{"formula": "magnesium rhenium oxide Mg2Re2O7", "sg": "#227", "xc": "DFT (PBEsol)", "ρ [g/cm³]": 7.058, "⟨dNN⟩ [Å]": 1.997, "lattice constant a [Å]": 10.01, "mean distance between the magnesium site and the 2 closest atoms [Å]": 2.167}
{"formula": "ScVAs3I3", "sg": "#6", "case": "under biaxial strain of +2.4% in the (001) plane, other dimensions fixed", "xc": "PBE+D3(BJ)", "N(E) within ~0.2 eV of EF [states/eV per atom]": 0.518, "electron spin polarization in an energy window around EF [%]": 70.19, "largest atomic spin magnetic moment [μ_B]": 2.051, "E(ε) − E(0) [meV/atom]": 6.960, "average in-plane stress (tensile positive) [GPa]": 1.596}
{"formula": "Si3Ge3P8", "sg": "Pm", "xc": "DFT (PBE)", "mean distance between the phosphorus site and the 3 closest atoms [Å]": 2.315}
{"formula": "HfZrGe2O8", "sg": "#21", "xc": "MACE-MPA-0 (machine-learned potential)", "bulk modulus [GPa]": 167}
{"formula": "NbSi3C2Ge2", "sg": "P3m1", "xc": "r2SCAN meta-GGA", "N(E) within ~0.4 eV of EF [states/eV per atom]": 0.364}
{"formula": "Si2CO6", "sg": "#21", "xc": "DFT (PBE)", "V/N [A^3/atom]": 11.9}
{"formula": "zinc-blende Si0.5Ge0.5", "case": "biaxial ε∥ = -1%, (001) plane", "expt.": "Si0.5Ge0.5 (alloy, amorphous): optical gap = 1.45 eV (film, hydrogenated a-Si,Ge:H, about 50 at.% Ge, glow discharge, Tauc plot)", "xc": "r2SCAN meta-GGA", "calculated VBM–CBM gap [eV]": 0.65}
{"formula": "BiSbSeTe2", "case": "sheet", "xc": "DFT (PBE)", "remark": "doubtful", "EA [eV]": 4.49}
{"formula": "YLaCl6", "sg": "P-6", "xc": "r2SCAN meta-GGA", "lattice constant a [Å]": 7.462, "lattice parameter c [Å]": 4.204, "ρ [g/cm³]": 3.608, "⟨dNN⟩ [Å]": 2.870, "shortest center-to-vertex distance in the Cl coordination polyhedron [Å]": 2.834, "longest Cl–neighbour distance in the first coordination sphere [Å]": 3.452}
{"formula": "Mn-Ni-Al compound MnNi3Al2", "sg": "#139", "case": "I4/mmm configuration, 67% heteroatomic pairs", "xc": "LAK", "remark": "doubtful: it includes the strain energy of another functional's geometry", "configurational energy (P4/mmm ordering taken as zero) [meV/atom]": -11.11}
{"formula": "indium aluminum nitride InAl5N6", "sg": "#8", "xc": "rev-vdW-DF2", "remark": "doubtful: it includes the strain energy of another functional's geometry", "formation energy from the elements [eV atom⁻¹]": -1.27}
{"formula": "LaYS3 (lanthanum yttrium sulfide)", "sg": "#156", "xc": "DFT (PBEsol)", "lowest q = 0 optical phonon frequency ν_opt (minus sign if imaginary) [cm⁻¹]": 84.08, "average ε∞": 7.448, "zero-frequency electronic refractive index (directional average)": 2.729, "birefringence Δn (ne − no)": -0.005}
{"formula": "PbTiO3", "sg": "R3m", "case": "on the lattice of BaTiO3", "xc": "PBE0", "remark": "doubtful: the step to a band edge, which was taken from another method's bands, may not hold here", "calculated VBM–CBM gap [eV]": 4.37}
{"formula": "TiSiC2", "sg": "P3m1", "xc": "DFT (PBEsol)", "electron effective mass m* [m_0]": 0.91}
{"formula": "SmLaSb2Te2", "sg": "P4mm", "case": "+1.5% biaxial strain in the (100) plane", "xc": "DFT (PBEsol)", "N(E) within ~0.2 eV of EF [states/eV per atom]": 1.508, "electron spin polarization in an energy window around EF [%]": 83.43, "largest atomic spin magnetic moment [μ_B]": 5.324, "E(ε) − E(0) [meV/atom]": 3.581, "average in-plane stress (tensile positive) [GPa]": 1.300}
{"formula": "orthorhombic Ag3Sn", "case": "biaxial ε∥ = +1.6%, (010) plane", "xc": "CHGNet 0.3.0 (machine-learned potential)", "E(ε) − E(0) [meV/atom]": 1.839, "average in-plane stress (tensile positive) [GPa]": 0.971}